Relaxed structures from a DFT study of these cases:
- a Si dangling bond (backed by three N) with added NH2 near the interface of Si3N4 on the polar faces of Al0.25Ga0.75N
- a Si dangling bond (backed by three N) near the interface of Si3N4 on the polar faces of Al0.25Ga0.75N

They can include metastable forms and reference structures, such as a clean host or a free molecule. Learned potentials proposed many of the starting structures, and made any amorphous part.

A periodic cell (Al20Ga55H22N147Si50, charge +4), relaxed in r2SCAN:
294
Lattice="11.4786 0 0 -0.4415 11.4701 0 -0.3003 -0.2072 23.7841" pbc="T T T"
H 7.288 10.274 0.018
N 10.195 1.205 0.461
N 0.039 6.636 0.532
N 9.165 4.411 0.674
N 6.986 1.975 0.811
N 3.825 2.711 0.832
N 0.74 3.529 0.832
N 6.087 5.001 0.785
N 2.126 8.906 0.836
N 10.56 9.684 0.809
N 4.295 11.084 0.771
N 8.294 7.37 0.923
N 1.635 0.431 0.984
N 3.098 5.808 0.974
N 5.242 8.075 0.988
N 7.47 10.418 1
Ga 8.748 2.504 1.251
Ga 10.127 7.864 1.337
Al 9.246 10.967 1.315
Ga 6.537 0.253 1.429
Al 0.377 1.702 1.363
Ga 5.678 3.185 1.426
Ga 10.94 4.881 1.405
Ga 1.769 7.071 1.389
Al 0.827 10.17 1.419
Ga 3.381 0.898 1.46
Ga 2.564 4.076 1.464
Ga 7.834 5.573 1.46
Al 4.795 6.288 1.461
Ga 3.895 9.345 1.526
Ga 6.996 8.638 1.58
N 8.789 2.515 3.244
N 9.228 10.941 3.227
N 0.361 1.755 3.267
N 10.963 4.847 3.308
N 10.105 7.845 3.289
N 0.86 10.086 3.318
N 6.527 0.207 3.369
N 3.484 0.957 3.391
N 5.661 3.314 3.367
N 2.576 4.066 3.399
N 7.822 5.548 3.373
N 4.815 6.324 3.375
N 1.74 7.113 3.366
N 3.891 9.332 3.44
N 6.955 8.616 3.476
Ga 1.68 0.447 3.944
Ga 10.095 1.238 3.945
Ga 7.001 2.008 3.946
Al 3.043 5.834 3.949
Ga 10.542 9.651 3.933
Ga 3.901 2.757 3.999
Ga 0.799 3.523 3.971
Ga 9.199 4.289 3.957
Al 6.088 5.057 3.983
Ga -0.037 6.61 3.995
Ga 8.337 7.343 3.989
Al 5.215 8.083 4.022
Al 2.137 8.865 4.008
Ga 7.46 10.436 3.981
Ga 4.347 11.147 4.05
N 1.695 0.462 5.903
N 10.102 1.231 5.891
N 6.991 1.959 5.907
N 3.893 2.754 5.936
N 0.78 3.544 5.92
N 9.255 4.299 5.9
N 6.106 5.044 5.864
N 2.997 5.845 5.86
N -0.027 6.56 5.94
N 8.341 7.359 5.919
N 5.19 8.129 5.899
N 2.161 8.854 5.904
N 10.54 9.654 5.88
N 7.425 10.46 5.926
N 4.37 11.136 5.995
Al 6.551 0.215 6.537
Ga 8.767 2.501 6.514
Ga 5.673 3.261 6.536
Ga 2.568 4.055 6.532
Al 10.984 4.804 6.52
Ga 7.877 5.558 6.497
Ga 4.776 6.322 6.523
Al 1.72 7.098 6.5
Ga 10.117 7.875 6.531
Ga 6.979 8.643 6.5
Al 3.893 9.366 6.526
Ga 9.216 10.919 6.54
Ga 3.454 0.965 6.572
Ga 0.386 1.74 6.564
Ga 0.831 10.146 6.557
N 6.541 0.216 8.442
N 10.998 4.791 8.419
N 7.832 5.554 8.434
N 1.73 7.097 8.389
N 6.949 8.626 8.445
N 3.924 9.332 8.42
N 3.428 1.005 8.54
N 0.424 1.703 8.537
N 8.765 2.503 8.456
N 5.633 3.285 8.497
N 2.615 4.008 8.495
N 4.828 6.317 8.483
N 10.112 7.912 8.474
N 0.853 10.197 8.533
N 9.222 10.919 8.491
Ga 9.204 4.313 9.019
Al 6.112 5.036 9.038
Ga -0.037 6.604 9.02
Ga 8.319 7.363 9.002
Al 5.228 8.093 9.021
Ga 10.094 1.237 9.106
Ga 6.988 2 9.079
Al 3.904 2.761 9.099
Ga 0.842 3.519 9.128
Ga 3.025 5.818 9.084
Ga 2.156 8.858 9.107
Ga 7.439 10.404 9.064
Ga 4.316 11.134 9.052
Al 1.722 0.459 9.173
Ga 10.563 9.693 9.176
N 9.198 4.316 10.948
N 6.136 5.007 10.94
N -0.014 6.643 10.95
N 8.348 7.386 10.918
N 5.216 8.089 10.916
N 3.912 2.769 11.022
N 2.974 5.84 11.05
N 7.447 10.407 11.029
N 4.27 11.049 11.014
N 1.709 0.466 11.128
N 10.08 1.299 11.057
N 7.046 1.981 11.059
N 0.824 3.5 11.143
N 2.182 8.805 11.083
N 10.566 9.757 11.208
Ga 6.492 0.163 11.539
Ga 10.966 4.87 11.511
Ga 4.796 6.277 11.531
Ga 6.989 8.602 11.544
Al 8.793 2.581 11.564
Ga 5.693 3.24 11.611
Ga 7.87 5.625 11.55
Ga 10.102 7.904 11.577
Al 3.928 9.262 11.592
Ga 3.507 0.972 11.671
Al 0.354 1.717 11.663
Al 1.67 7.071 11.659
Ga 9.141 11.025 11.732
Ga 2.605 4.058 11.753
Ga 0.942 10.115 11.845
H 0.225 1.535 13.25
H 3.957 1.2 13.33
N 6.122 -0.013 13.379
N 8.925 2.953 13.377
N 10.776 5.204 13.447
N 5.015 6.108 13.45
N 6.97 8.301 13.447
N 8.065 5.79 13.485
N 9.984 7.803 13.482
N 1.398 7.128 13.554
N 4.049 8.687 13.556
N 5.584 3.156 13.73
N 2.976 4.275 13.686
N 9.02 -0.005 13.795
N 1.555 9.811 13.812
H -0.041 4.529 13.855
Si 9.134 4.568 13.926
H 6.562 3.372 13.953
Si 8.381 7.435 14.001
Si 5.485 7.637 14.036
H 4.246 9.62 13.955
Si -0.223 6.828 14.114
Si 4.606 4.649 14.217
Si 5.513 1.316 14.341
H 0.427 2.671 14.285
Si 2.379 8.339 14.306
H 9.324 10.973 14.338
Si 8.824 1.715 14.536
Si 6.96 11.167 14.465
N 0.526 3.402 15.008
N 7.216 1.369 15.078
Si 2.125 3.942 15.144
Si 0.873 10.595 15.098
N 1.512 0.804 15.357
N 10.652 10.651 15.526
N 9.172 4.335 15.599
N 4.631 0.476 15.737
N 3.311 2.782 15.738
N 8.461 7.87 15.707
N 10.063 1.844 15.762
N 5.684 7.654 15.75
N 6.561 10.178 15.771
N 4.724 4.84 15.947
N -0.392 6.799 15.869
Si 10.579 3.466 16.028
N 2.801 8.046 16.004
Si -0.131 0.814 16.117
Si 3.008 1.171 16.111
H 9.012 5.137 16.195
N 1.941 5.278 16.261
Si 7.029 8.596 16.282
Si 9.798 7.595 16.747
Si 4.369 7.94 16.739
N 1.27 10.029 16.739
Si 4.561 3.36 16.836
Si 5.259 10.884 16.753
H 6.413 2.052 16.903
Si 3.446 5.413 17.043
Si 0.473 5.761 17.009
Si -0.379 10.21 17.146
Si 2.489 9.173 17.447
N 4.223 9.595 17.356
N 11.055 4.218 17.467
N 5.686 2.348 17.561
H 6.802 6.051 17.69
N 2.575 1.356 17.765
N 10.296 8.923 17.794
N -0.145 0.332 17.852
N 4.052 6.713 17.939
N 6.841 0.132 18.01
N 3.498 4.006 18.04
N 9.394 6.451 17.952
N 7.087 8.787 17.99
H 1.888 0.683 18.088
N 0.596 6.747 18.447
H 8.747 2.143 18.471
Si 7.922 5.996 18.644
Si 7.37 10.381 18.721
Si 2.663 2.727 18.79
Si 10.049 3.888 18.907
Si 5.906 1.275 19.004
N 9.63 2.213 18.971
N 8.352 4.44 19.205
Si 10.562 6.517 19.235
N 2.099 8.851 19.175
Si 10.355 0.699 19.271
N 8.974 10.686 19.345
Si 6.509 8.157 19.538
Si 10.098 9.315 19.486
Si 4.274 6.289 19.646
N 4.975 -0.069 19.794
N 1.309 3.031 19.828
Si 1.601 7.273 19.784
N 3.83 2.286 19.94
N 10.933 4.979 19.933
N 5.415 4.884 19.95
N 2.572 5.871 20.127
N 7.496 6.888 20.096
N 4.898 7.946 20.076
N 6.399 2.479 20.221
N 9.883 7.785 20.176
N 6.641 9.774 20.16
N 2.13 0.322 20.338
Si 7.106 4.049 20.29
Si 1.708 10.066 20.421
Si 1.127 4.655 20.473
N -0.039 9.887 20.451
Si 3.763 0.73 20.635
Si 4.888 3.36 20.608
Si 4.78 9.751 20.64
Si 1.112 1.588 20.905
N 10.975 0.939 20.989
H -0.404 10.691 20.982
Si 8.684 7.382 21.342
N 0.679 7.361 21.391
H 0.166 8.243 21.374
N 3.127 9.874 21.51
Si 7.248 10.11 21.768
H 5.594 6.985 21.878
N 8.351 0.297 22.002
N 7.302 4.374 22.032
N 0.778 4.83 22.184
N 9.538 6.031 22.207
N 8.183 8.754 22.178
N 5.517 10.145 22.245
H 7.543 0.843 22.324
N 4.055 0.928 22.315
N 4.486 3.618 22.26
H 4.106 6.345 22.295
Si 9.791 1.264 22.373
N 1.645 2.276 22.401
N 10.086 3.047 22.363
N 5.111 6.277 22.411
Si -0.173 6.241 22.51
Si 8.933 4.416 22.693
Si 5.722 4.726 22.829
Si 4.038 10.816 22.809
Si 3.407 2.39 22.901
Si 0.348 3.349 22.896
H 1.909 8.681 23.6
H 10.207 9.451 23.57
H 7.923 7.327 23.699
H 4.985 7.87 23.752

A periodic cell (Al20Ga55H22N147Si50, charge +2), relaxed in r2SCAN:
294
Lattice="11.4786 0 0 -0.4415 11.4701 0 -0.3003 -0.2072 23.7841" pbc="T T T"
H 7.256 10.32 0.01
N 10.181 1.205 0.467
N 0.036 6.628 0.535
N 6.961 2.012 0.744
N 9.16 4.421 0.664
N 3.806 2.695 0.844
N 0.737 3.518 0.832
N 6.056 4.984 0.848
N 2.119 8.892 0.837
N 10.553 9.676 0.817
N 4.296 11.069 0.772
N 1.621 0.41 0.921
N 3.092 5.793 0.915
N 8.3 7.393 0.908
N 5.24 8.022 0.9
N 7.457 10.427 0.993
Ga 8.727 2.488 1.261
Al 9.242 10.964 1.318
Ga 6.526 0.281 1.416
Al 0.396 1.67 1.361
Ga 10.961 4.874 1.417
Ga 1.791 7.045 1.383
Ga 10.152 7.862 1.365
Al 0.831 10.184 1.415
Ga 3.335 0.864 1.462
Ga 5.635 3.113 1.516
Ga 2.564 4.096 1.475
Ga 7.854 5.588 1.482
Al 4.722 6.277 1.49
Ga 3.891 9.324 1.505
Ga 6.971 8.646 1.562
N 8.774 2.515 3.246
N 9.219 10.936 3.227
N 0.351 1.751 3.267
N 10.954 4.844 3.313
N 10.099 7.84 3.303
N 0.854 10.074 3.319
N 6.52 0.214 3.356
N 3.479 0.948 3.39
N 5.646 3.306 3.41
N 2.566 4.055 3.409
N 7.815 5.551 3.373
N 4.809 6.326 3.382
N 1.731 7.105 3.368
N 3.891 9.318 3.42
N 6.937 8.614 3.455
Ga 1.671 0.438 3.942
Ga 10.092 1.238 3.949
Ga 10.543 9.653 3.943
Ga 6.996 2 3.975
Ga 3.873 2.742 4.027
Ga 0.794 3.51 3.982
Ga 9.196 4.282 3.969
Al 6.075 5.058 3.999
Al 3.027 5.824 3.958
Ga -0.036 6.607 4.009
Ga 8.327 7.352 3.997
Al 5.206 8.08 4.032
Al 2.129 8.854 4.005
Ga 7.448 10.439 3.979
Ga 4.339 11.141 4.045
N 1.686 0.458 5.899
N 10.091 1.228 5.892
N 6.984 1.954 5.92
N 3.884 2.747 5.95
N 0.767 3.541 5.925
N 9.245 4.298 5.903
N 6.101 5.042 5.869
N 2.991 5.84 5.864
N -0.035 6.556 5.947
N 8.33 7.36 5.918
N 5.185 8.127 5.9
N 2.158 8.85 5.899
N 10.53 9.652 5.884
N 7.415 10.456 5.92
N 4.365 11.128 5.986
Ga 8.76 2.497 6.531
Ga 2.558 4.049 6.547
Al 10.977 4.8 6.535
Ga 7.868 5.557 6.513
Ga 4.768 6.32 6.537
Al 1.715 7.096 6.508
Ga 10.109 7.875 6.543
Ga 6.97 8.644 6.517
Al 3.887 9.364 6.535
Al 6.541 0.208 6.55
Ga 3.446 0.957 6.583
Ga 0.378 1.735 6.573
Ga 5.662 3.258 6.553
Ga 0.826 10.143 6.564
Ga 9.205 10.916 6.551
N 6.532 0.213 8.444
N 10.988 4.789 8.424
N 7.825 5.553 8.439
N 1.723 7.096 8.389
N 3.919 9.329 8.419
N 3.419 0.999 8.535
N 0.415 1.699 8.536
N 8.755 2.501 8.463
N 5.628 3.282 8.5
N 2.606 4.005 8.496
N 4.824 6.315 8.485
N 10.104 7.911 8.477
N 6.942 8.626 8.453
N 0.844 10.192 8.529
N 9.209 10.915 8.496
Ga 9.197 4.311 9.039
Ga -0.042 6.602 9.033
Ga 8.312 7.36 9.022
Al 5.219 8.091 9.038
Ga 10.085 1.234 9.12
Ga 6.978 1.996 9.102
Al 3.895 2.755 9.114
Ga 0.836 3.515 9.145
Al 6.105 5.032 9.059
Ga 3.017 5.814 9.099
Ga 2.151 8.857 9.12
Ga 7.426 10.407 9.091
Ga 4.306 11.132 9.077
Al 1.716 0.454 9.182
Ga 10.556 9.694 9.195
N 6.127 5.001 10.948
N 8.342 7.383 10.928
N 5.21 8.087 10.922
N 3.903 2.763 11.01
N 9.192 4.313 10.958
N 2.965 5.84 11.042
N -0.018 6.643 10.952
N 7.431 10.411 11.048
N 4.261 11.05 11.014
N 1.691 0.459 11.111
N 10.069 1.296 11.061
N 7.038 1.978 11.07
N 0.816 3.495 11.141
N 2.179 8.807 11.083
N 10.558 9.757 11.209
Ga 10.965 4.868 11.525
Ga 6.466 0.164 11.589
Al 8.784 2.578 11.583
Ga 5.672 3.231 11.631
Ga 7.858 5.621 11.582
Ga 4.782 6.272 11.556
Ga 10.099 7.904 11.598
Ga 6.982 8.599 11.563
Al 3.927 9.268 11.608
Ga 3.483 0.971 11.717
Al 0.349 1.708 11.665
Al 1.67 7.07 11.672
Ga 2.604 4.057 11.78
Ga 9.13 11.025 11.756
Ga 0.942 10.117 11.863
H 0.217 1.51 13.243
H 3.786 1.145 13.306
N 6.088 -0.006 13.42
N 8.936 2.948 13.39
N 10.792 5.205 13.451
N 8.072 5.776 13.498
N 5.007 6.109 13.455
N 1.399 7.15 13.545
N 9.995 7.824 13.493
N 6.979 8.289 13.453
N 4.059 8.692 13.558
N 5.58 3.143 13.724
N 2.962 4.265 13.655
N 9.015 0.002 13.804
N 1.579 9.835 13.81
H 6.554 3.387 13.943
H -0.015 4.539 13.861
Si 9.144 4.57 13.928
H 4.266 9.63 13.944
Si 8.397 7.418 13.992
Si 5.49 7.617 14.033
Si -0.21 6.844 14.099
Si 4.565 4.65 14.204
H 0.44 2.65 14.272
Si 2.383 8.347 14.303
Si 5.582 1.337 14.422
H 9.314 10.975 14.35
Si 6.951 11.187 14.479
Si 8.824 1.723 14.563
N 0.553 3.38 14.992
N 7.243 1.385 15.143
Si 2.175 3.887 15.104
Si 0.899 10.612 15.095
N 1.523 0.814 15.369
N 10.672 10.654 15.523
N 9.204 4.331 15.6
N 3.371 2.734 15.716
N 8.47 7.864 15.705
N 4.652 0.461 15.776
N 10.081 1.841 15.773
N 5.69 7.651 15.752
N 6.585 10.179 15.787
N 4.721 4.827 15.945
N -0.37 6.801 15.859
Si 10.616 3.46 16.003
N 2.802 8.054 16.003
Si -0.105 0.818 16.116
Si 3.02 1.171 16.139
H 9.073 5.142 16.188
N 1.954 5.247 16.231
Si 7.037 8.591 16.27
Si 9.822 7.604 16.719
Si 4.367 7.934 16.727
N 1.293 10.043 16.748
Si 4.54 3.339 16.836
Si 5.261 10.858 16.759
H 6.421 2.065 16.932
Si 3.445 5.386 17.028
Si 0.509 5.754 16.98
Si -0.358 10.213 17.136
N 11.08 4.21 17.45
Si 2.508 9.169 17.437
N 4.251 9.569 17.398
N 5.708 2.374 17.605
H 6.796 6.078 17.65
N 2.594 1.344 17.793
N 10.316 8.924 17.779
N -0.152 0.322 17.856
N 9.411 6.452 17.917
N 4.046 6.699 17.931
N 6.856 0.114 18.028
N 7.096 8.764 17.994
N 3.494 4.008 18.059
H 2.016 0.615 18.183
H 8.827 2.115 18.327
N 0.616 6.73 18.438
Si 7.936 6.017 18.576
Si 7.378 10.358 18.722
Si 2.654 2.733 18.776
Si 10.068 3.876 18.863
Si 5.917 1.245 18.995
N 9.619 2.203 18.964
N 8.329 4.427 19.102
Si 10.574 6.506 19.196
N 2.106 8.845 19.186
Si 10.352 0.687 19.26
N 8.976 10.667 19.362
Si 6.494 8.136 19.527
Si 10.127 9.31 19.467
Si 4.233 6.281 19.622
N 4.975 -0.06 19.814
N 1.276 3.023 19.813
Si 1.602 7.268 19.786
N 10.892 4.97 19.922
N 3.777 2.308 19.992
N 5.418 4.884 19.981
Si 7.034 4.014 20.074
N 2.56 5.855 20.131
N 7.508 6.863 20.069
N 9.921 7.778 20.139
N 4.908 7.885 20.135
N 6.633 9.746 20.162
N 6.386 2.463 20.258
N 2.13 0.314 20.366
Si 1.096 4.647 20.449
Si 1.711 10.058 20.427
N -0.032 9.885 20.459
Si 3.759 0.737 20.646
Si 4.866 3.362 20.599
Si 4.773 9.736 20.651
Si 1.106 1.589 20.89
N 10.964 0.942 20.991
H -0.393 10.697 20.974
H 6.534 6.241 21.302
Si 8.745 7.409 21.282
N 0.704 7.368 21.416
H 0.175 8.242 21.379
N 3.135 9.87 21.52
Si 7.244 10.081 21.763
N 8.357 0.261 22.02
N 7.302 4.414 22.009
N 0.758 4.823 22.169
N 6.584 5.766 22.245
N 9.54 6.04 22.203
N 8.174 8.71 22.176
N 4.067 0.93 22.328
N 4.44 3.624 22.266
N 5.523 10.131 22.257
H 7.563 0.779 22.415
Si 9.797 1.233 22.374
N 1.641 2.281 22.389
N 10.089 3.034 22.365
Si -0.141 6.253 22.508
Si 9.057 4.423 22.709
Si 4.038 10.809 22.81
Si 3.35 2.346 22.921
Si 0.369 3.35 22.9
H 7.095 6.351 22.911
Si 5.71 4.411 22.996
H 1.895 8.665 23.6
H 10.218 9.443 23.577
H 8.036 7.505 23.706
H 4.945 7.911 23.666

A periodic cell (Al20Ga55H22N147Si50), relaxed in r2SCAN:
294
Lattice="11.4786 0 0 -0.4415 11.4701 0 -0.3003 -0.2072 23.7841" pbc="T T T"
H 7.291 10.268 0.019
N 10.197 1.199 0.468
N 0.045 6.627 0.535
N 9.17 4.407 0.677
N 6.991 1.965 0.779
N 3.83 2.705 0.831
N 0.75 3.521 0.832
N 6.088 4.987 0.798
N 2.126 8.896 0.843
N 10.562 9.675 0.816
N 4.303 11.075 0.769
N 1.634 0.41 0.94
N 3.115 5.807 0.936
N 8.298 7.364 0.925
N 5.245 8.059 1.011
N 7.474 10.409 1.003
Ga 8.739 2.492 1.238
Al 0.406 1.676 1.348
Ga 10.137 7.851 1.327
Al 9.251 10.964 1.308
Ga 6.54 0.261 1.414
Ga 3.358 0.886 1.434
Ga 5.688 3.164 1.411
Ga 2.585 4.098 1.45
Ga 10.95 4.869 1.395
Ga 1.798 7.044 1.373
Al 0.838 10.182 1.41
Ga 7.83 5.563 1.453
Al 4.777 6.267 1.474
Ga 3.899 9.336 1.511
Ga 6.994 8.629 1.575
N 8.789 2.509 3.248
N 9.228 10.934 3.228
N 0.358 1.751 3.264
N 10.964 4.841 3.306
N 10.103 7.836 3.288
N 0.859 10.071 3.321
N 6.528 0.196 3.365
N 3.49 0.948 3.38
N 5.661 3.306 3.365
N 2.576 4.052 3.398
N 7.824 5.54 3.375
N 4.821 6.313 3.394
N 1.738 7.106 3.37
N 3.891 9.321 3.437
N 6.957 8.609 3.479
Ga 1.683 0.44 3.915
Ga 10.099 1.238 3.937
Ga 6.998 2.001 3.931
Ga 9.202 4.279 3.95
Al 3.041 5.821 3.932
Ga 10.545 9.644 3.926
Ga 3.899 2.746 3.987
Ga 0.805 3.513 3.96
Al 6.087 5.044 3.981
Ga -0.032 6.604 3.987
Ga 8.337 7.334 3.984
Al 5.215 8.072 4.015
Al 2.134 8.852 3.998
Ga 7.458 10.432 3.975
Ga 4.344 11.14 4.036
N 1.692 0.455 5.889
N 10.097 1.222 5.89
N 6.988 1.95 5.902
N 3.892 2.745 5.929
N 0.774 3.539 5.915
N 9.253 4.293 5.899
N 6.107 5.034 5.864
N 2.995 5.837 5.854
N -0.032 6.552 5.939
N 8.338 7.352 5.919
N 5.19 8.124 5.896
N 2.16 8.847 5.899
N 10.534 9.646 5.878
N 7.422 10.453 5.925
N 4.369 11.126 5.987
Al 6.547 0.208 6.534
Ga 8.761 2.493 6.511
Ga 5.668 3.251 6.533
Ga 2.567 4.045 6.523
Al 10.982 4.796 6.519
Ga 7.874 5.55 6.498
Ga 4.773 6.313 6.516
Al 1.719 7.09 6.492
Ga 10.114 7.868 6.531
Ga 6.976 8.638 6.501
Al 3.891 9.361 6.521
Ga 0.829 10.141 6.547
Ga 9.211 10.912 6.541
Ga 3.451 0.959 6.562
Ga 0.384 1.733 6.554
N 6.535 0.211 8.436
N 10.991 4.786 8.415
N 7.826 5.548 8.433
N 1.724 7.092 8.38
N 6.945 8.621 8.446
N 3.92 9.325 8.411
N 3.42 0.997 8.524
N 0.416 1.696 8.526
N 8.757 2.497 8.453
N 5.63 3.278 8.491
N 2.609 4.001 8.483
N 4.826 6.31 8.475
N 10.107 7.907 8.472
N 0.845 10.188 8.52
N 9.212 10.911 8.492
Ga 9.199 4.307 9.027
Al 6.106 5.027 9.047
Ga -0.04 6.598 9.024
Ga 8.314 7.355 9.011
Al 5.221 8.086 9.024
Ga 10.087 1.231 9.107
Ga 6.98 1.994 9.09
Al 3.897 2.751 9.1
Ga 0.839 3.512 9.13
Ga 3.019 5.81 9.086
Ga 2.152 8.854 9.109
Ga 7.427 10.403 9.08
Ga 4.307 11.13 9.062
Al 1.716 0.45 9.167
Ga 10.559 9.689 9.187
N 9.193 4.31 10.949
N 6.126 4.998 10.94
N -0.019 6.638 10.946
N 8.342 7.378 10.919
N 5.209 8.084 10.911
N 3.901 2.761 10.999
N 2.962 5.838 11.032
N 7.429 10.408 11.042
N 4.26 11.046 11.002
N 1.686 0.452 11.093
N 10.067 1.293 11.051
N 7.038 1.978 11.061
N 0.815 3.491 11.13
N 2.177 8.803 11.076
N 10.556 9.752 11.205
Ga 10.965 4.864 11.524
Ga 4.78 6.27 11.548
Ga 6.462 0.165 11.582
Al 8.785 2.576 11.576
Ga 5.668 3.227 11.625
Ga 7.858 5.617 11.577
Ga 10.097 7.898 11.596
Ga 6.981 8.594 11.556
Al 3.926 9.265 11.6
Ga 3.475 0.966 11.707
Al 0.349 1.703 11.652
Al 1.667 7.067 11.67
Ga 2.601 4.054 11.774
Ga 9.129 11.023 11.752
Ga 0.941 10.115 11.863
H 0.222 1.503 13.229
H 3.729 1.127 13.287
N 6.087 0.008 13.413
N 8.94 2.945 13.382
N 10.789 5.201 13.45
N 5 6.109 13.446
N 6.976 8.282 13.443
N 8.07 5.77 13.493
N 1.389 7.151 13.541
N 9.989 7.818 13.489
N 4.054 8.694 13.548
N 2.946 4.272 13.647
N 5.57 3.143 13.718
N 9.016 -0.002 13.797
N 1.568 9.833 13.807
H 6.542 3.394 13.936
H -0.021 4.534 13.868
Si 9.143 4.566 13.93
H 4.258 9.629 13.941
Si 8.392 7.415 13.998
Si 5.485 7.618 14.033
Si -0.218 6.842 14.11
Si 4.549 4.654 14.2
H 0.43 2.644 14.286
Si 2.377 8.346 14.304
H 9.314 10.972 14.35
Si 5.594 1.344 14.435
Si 6.95 11.188 14.474
Si 8.832 1.722 14.561
N 0.541 3.383 14.995
N 7.251 1.388 15.135
Si 2.163 3.893 15.105
Si 0.888 10.605 15.1
N 1.518 0.807 15.367
N 10.663 10.649 15.527
N 9.195 4.321 15.599
N 3.362 2.737 15.699
N 5.686 7.657 15.745
N 8.462 7.859 15.704
N 4.652 0.466 15.762
N 10.085 1.835 15.767
N 6.581 10.182 15.776
N 4.702 4.835 15.931
N -0.39 6.794 15.863
Si 10.608 3.456 16.022
N 2.799 8.051 15.992
Si -0.107 0.81 16.129
Si 3.016 1.177 16.134
H 9.037 5.116 16.203
N 1.936 5.254 16.224
Si 7.034 8.596 16.277
Si 9.8 7.588 16.743
Si 4.363 7.933 16.728
N 1.279 10.026 16.742
Si 4.53 3.347 16.831
Si 5.263 10.869 16.768
H 6.418 2.075 16.92
Si 3.428 5.392 17.026
Si 0.492 5.751 16.995
Si -0.371 10.201 17.146
Si 2.503 9.167 17.441
N 4.24 9.577 17.372
N 11.068 4.21 17.463
N 5.691 2.374 17.577
H 6.807 6.056 17.691
N 2.589 1.351 17.783
N 10.298 8.917 17.789
N -0.148 0.319 17.855
N 9.394 6.437 17.938
N 4.038 6.7 17.92
N 6.851 0.13 18.021
N 3.474 4.009 18.038
N 7.097 8.783 17.988
H 2.031 0.615 18.188
N 0.606 6.742 18.435
H 8.742 2.139 18.497
Si 7.924 5.995 18.647
Si 7.376 10.375 18.722
Si 2.664 2.733 18.784
Si 10.056 3.888 18.903
Si 5.914 1.285 19.004
N 9.638 2.208 18.974
N 8.351 4.434 19.2
Si 10.567 6.512 19.219
N 2.101 8.849 19.178
Si 10.361 0.689 19.272
N 8.979 10.676 19.355
Si 6.508 8.144 19.533
Si 10.11 9.299 19.491
Si 4.272 6.264 19.621
N 4.974 -0.059 19.797
N 1.292 3.025 19.817
Si 1.605 7.267 19.785
N 10.925 4.978 19.928
N 3.808 2.304 19.969
N 5.42 4.881 19.956
N 2.571 5.864 20.125
N 7.49 6.878 20.098
N 4.895 7.933 20.061
N 6.403 2.475 20.236
N 9.901 7.772 20.165
N 6.641 9.763 20.157
Si 7.094 4.054 20.286
N 2.138 0.318 20.357
N -0.03 9.888 20.449
Si 1.716 10.062 20.426
Si 1.119 4.65 20.462
Si 3.77 0.743 20.642
Si 4.892 3.369 20.606
Si 4.782 9.747 20.635
Si 1.123 1.594 20.904
N 10.982 0.938 20.993
H -0.389 10.701 20.966
Si 8.698 7.384 21.319
N 0.708 7.366 21.41
H 0.17 8.232 21.37
N 3.138 9.866 21.515
H 5.72 6.85 21.735
Si 7.256 10.102 21.762
N 8.361 0.289 22.008
N 7.32 4.366 22.035
N 0.774 4.828 22.177
N 9.544 6.035 22.212
N 8.206 8.757 22.167
N 5.528 10.146 22.243
H 7.557 0.831 22.347
N 4.062 0.928 22.323
N 4.504 3.629 22.266
H 4.25 6.42 22.327
Si 9.8 1.26 22.369
N 1.661 2.292 22.392
N 10.095 3.042 22.372
Si -0.163 6.242 22.498
N 5.253 6.343 22.47
Si 8.943 4.415 22.688
Si 5.741 4.736 22.831
Si 4.046 10.815 22.802
Si 3.419 2.399 22.895
Si 0.364 3.349 22.892
H 1.907 8.674 23.605
H 10.21 9.446 23.576
H 7.924 7.313 23.7
H 5.019 7.78 23.774
